Calculations on Sc on Hf's site next to Sc on Hf's site in HfO2 [Pca21] with HSE06 yield a metastable acceptor level (0/-1) above E_v of 1.58 eV, a metastable acceptor level (0/-1) below E_c of 4.50 eV, a metastable double acceptor level (-1/-2) above E_v of 1.06 eV and a metastable double acceptor level (-1/-2) below E_c of 5.03 eV. With HSE06, we obtain for C substituting for O (C_O) in monoclinic zirconium(IV) oxide (remark: C_O(+6) may not be converged) a metastable transition level (+6/+5) above E_v of 3.04 eV and a metastable transition level (+6/+5) below E_c of 2.17 eV. With r2SCAN, we obtain for the Al-Ga pair (Al_Hf–Ga_Hf) in monoclinic HfZrO4 (hafnium zirconate) [Pc] (alloy in an ordered configuration) (remark: the host may rearrange around Al_Hf–Ga_Hf(0)) a metastable acceptor level (0/-1) above E_v of 1.02 eV. Calculations on an In vacancy (V_In) in monoclinic InGaZnO4 (indium gallium zinc oxide) [P2/m] (alloy in an ordered configuration) with PBE0 yield a metastable double acceptor level (-1/-2) above E_v of 1.66 eV. With HSE06, we obtain for the Ca-H pair (Ca_Y–H_i) in cubic yttrium sesquioxide a metastable acceptor level (0/-1) above E_v of 5.63 eV, a metastable acceptor level (0/-1) below E_c of 0.02 eV, a metastable double acceptor level (-1/-2) above E_v of 2.10 eV and a metastable double acceptor level (-1/-2) below E_c of 3.56 eV. Calculations on Ge on Al's site in α-Al2O3 [R-3c] with HSE06 yield a metastable donor level (+1/0) above E_v of 5.94 eV, a metastable donor level (+1/0) below E_c of 2.17 eV, a metastable acceptor level (0/-1) above E_v of 5.26 eV, a metastable acceptor level (0/-1) below E_c of 2.84 eV, a metastable double acceptor level (-1/-2) above E_v of 7.81 eV and a metastable double acceptor level (-1/-2) below E_c of 0.30 eV. With HSE06, we obtain for the S-Ti pair (S_O–Ti_Ga) in beta-gallium sesquioxide (remark: S_O–Ti_Ga(+5) may not be converged) a metastable transition level (+5/+4) above E_v of 1.51 eV and a metastable transition level (+5/+4) below E_c of 2.67 eV. Calculations on the P-Sc pair (P_N–Sc_Ga) in GaN (gallium mononitride) with r2SCAN yield a metastable transition level (+4/+3) above E_v of -0.65 eV. With HSE06, we obtain for the Cd-vacancy pair (Cd_In–V_In) in InP (indium monophosphide) (remark: Cd_In–v_In can rearrange into a lower defect) a metastable double acceptor level (-1/-2) above E_v of 0.91 eV, a metastable double acceptor level (-1/-2) below E_c of 0.44 eV, a metastable triple acceptor level (-2/-3) above E_v of 1.08 eV and a metastable triple acceptor level (-2/-3) below E_c of 0.27 eV. Calculations on the Cl-Ga pair (Cl_Te–Ga_Cd) in CdTe (cadmium(II) telluride) with r2SCAN yield a metastable double donor level (+2/+1) above E_v of 0.73 eV and a metastable donor level (+1/0) above E_v of 0.62 eV. With r2SCAN, we obtain for the As-F pair (As_Si–F_i) in quartz (silicon(IV) oxide) [P3221] (remark: the host may rearrange around As_Si–F_i(-2)) a metastable double acceptor level (-1/-2) above E_v of 4.58 eV. With r2SCAN, we obtain for the C-Hf pair (C_O–Hf_In) in bixbyite diindium trioxide (remark: the host may rearrange around C_O–Hf_In(+5); C_O–Hf_In(+5) may not be converged) a metastable transition level (+6/+5) above E_v of -0.17 eV and a metastable transition level (+5/+4) above E_v of 1.13 eV.